formula; space group; method; electron band mass [m_e]
tetragonal Ca2OTe; P4/nmm; MS-B86bl; 0.37